DFT results

| Compound | Symmetry | Theory | Result |
|---|---|---|---|
| ZnSc2SSe3 | P1 | PET-OMat-S (machine-learned potential) | modulus of rigidity (Hill average) 9.28 GPa; Hill-averaged Young's modulus 24.66 GPa; highest Γ-point phonon frequency of the simulation cell 324.8 cm^-1; Poisson's ratio (Voigt–Reuss–Hill average) 0.329; longitudinal acoustic velocity (polycrystalline average) 3.176 km s⁻¹; v$_{t}$ (polycrystal) 1.605 km s⁻¹ |
| YScP2 | P4/mmm | r²SCAN | modulus of rigidity (Hill average) 66.08 GPa; Hill-averaged Young's modulus 160.7 GPa; highest Γ-point phonon frequency of the simulation cell 330.4 cm^-1; excess enthalpy over a mechanical mixture of Fm$\bar{3}$m ScP and Fm$\bar{3}$m YP 51.95 meV per atom; Poisson's ratio (Voigt–Reuss–Hill average) 0.216; longitudinal acoustic velocity (polycrystalline average) 6.863 km s⁻¹ |
| rhombohedral CsNCO | R3m | GGA-PBEsol | modulus of rigidity (Hill average) 3.04 GPa; Hill-averaged Young's modulus 8.50 GPa; elastic constant C$_{11}$ 17.46 GPa; elastic constant C$_{12}$ 9.39 GPa; elastic constant C$_{13}$ 12.29 GPa |
| cubic PdAlSb | F$\bar{4}$3m | SevenNet-l3i5 (machine-learned potential) | modulus of rigidity (Hill average) 10.90 GPa; Hill-averaged Young's modulus 31.46 GPa; elastic constant C$_{11}$ 105.2 GPa; elastic constant C$_{12}$ 84.43 GPa; elastic constant C$_{44}$ 11.26 GPa; Poisson's ratio (Voigt–Reuss–Hill average) 0.443 |
| triclinic MgGaAlSe$_{3}$Te | P1 | GGA-PBEsol | modulus of rigidity (Hill average) 17.78 GPa; Hill-averaged Young's modulus 45.40 GPa; Poisson's ratio (Voigt–Reuss–Hill average) 0.277; longitudinal acoustic velocity (polycrystalline average) 3.647 km s⁻¹; v$_{t}$ (polycrystal) 2.026 km s⁻¹; θ$_{D}$ from elastic constants 225.1 K |
| monoclinic Cd$_{5}$ZnTe$_{2}$S$_{2}$Se$_{2}$ | Cm | PET-OMat-S (machine-learned potential) | modulus of rigidity (Hill average) 16.04 GPa; Hill-averaged Young's modulus 42.92 GPa; highest Γ-point phonon frequency of the simulation cell 263.6 cm^-1; excess enthalpy over a mechanical mixture of Cm Cd$_{5}$ZnS$_{4}$Se$_{2}$ and Cm Cd$_{5}$ZnTe$_{4}$Se$_{2}$ 21.86 meV per atom; Poisson's ratio (Voigt–Reuss–Hill average) 0.338; longitudinal acoustic velocity (polycrystalline average) 3.552 km s⁻¹ |
| orthorhombic Zn$_{2}$GaNO$_{2}$ | Cmc2$_{1}$ | PET-OMat-S (machine-learned potential) | modulus of rigidity (Hill average) 55.76 GPa; Hill-averaged Young's modulus 147.1 GPa; Poisson's ratio (Voigt–Reuss–Hill average) 0.319; longitudinal acoustic velocity (polycrystalline average) 6.134 km s⁻¹; v$_{t}$ (polycrystal) 3.163 km s⁻¹; θ$_{D}$ from elastic constants 457.5 K |
| tetragonal Na$_{2}$BaP$_{2}$ | I4/mmm | GGA-PBEsol | modulus of rigidity (Hill average) 27.34 GPa; Hill-averaged Young's modulus 66.25 GPa; elastic constant C$_{11}$ 83.44 GPa; elastic constant C$_{12}$ 20.14 GPa; elastic constant C$_{13}$ 18.77 GPa; elastic constant C$_{33}$ 64.77 GPa |
| monoclinic Cu$_{2}$HgGeTe$_{3}$Se | Cm | PET-MAD-S 1.6 (machine-learned potential) | modulus of rigidity (Hill average) 20.54 GPa; Hill-averaged Young's modulus 54.42 GPa; highest Γ-point phonon frequency of the simulation cell 229.0 cm^-1; Poisson's ratio (Voigt–Reuss–Hill average) 0.325; longitudinal acoustic velocity (polycrystalline average) 3.477 km s⁻¹; v$_{t}$ (polycrystal) 1.771 km s⁻¹ |
| Mg3PtAl3Ge2 | P-62m | PET-OMAD-S (machine-learned potential) | modulus of rigidity (Hill average) 42.72 GPa; Hill-averaged Young's modulus 109.2 GPa; elastic constant C$_{11}$ 136.5 GPa; elastic constant C$_{12}$ 52.78 GPa; elastic constant C$_{13}$ 56.73 GPa; elastic constant C$_{33}$ 130.9 GPa |
| La3O4I | P4/mmm | GGA-PBEsol | modulus of rigidity (Hill average) 29.07 GPa; Hill-averaged Young's modulus 74.70 GPa; elastic constant C$_{11}$ 149.4 GPa; elastic constant C$_{12}$ 52.67 GPa; elastic constant C$_{13}$ 25.91 GPa |
| rhombohedral In$_{4}$AlAs$_{4}$Sb | R3m | PET-MAD-S 1.6 (machine-learned potential) | modulus of rigidity (Hill average) 25.04 GPa; Hill-averaged Young's modulus 65.20 GPa; elastic constant C$_{11}$ 91.71 GPa; elastic constant C$_{12}$ 37.68 GPa; elastic constant C$_{13}$ 32.91 GPa; elastic constant C$_{33}$ 104.0 GPa |